Calculated properties

1. ZnGeN2 (P3m1), Sb substituting for Ge, 1 in 9: PBE0 (remark: doubtful: the moment doesn't fit the electron count, so bands are partly filled on this k-mesh) calculated energy gap between occupied and unoccupied states 0.000 eV, net spin magnetization integrated over the cell 0.750 Bohr magnetons, largest on-site spin moment 0.126 Bohr magnetons
2. InBi(001) surface (P4/nmm, #129), 4.9 Å thick layer: PW91 calculated band gap Eg 0.00 eV
3. GaS (P6̄m2, #187), isolated sheet, number of layers: 2: r²SCAN+rVV10 hole conductivity effective mass (directional harmonic mean) 4.015 mₑ
4. WMoTe4 (Cm), sheet, 1 layer: RPBE electron affinity 3.55 eV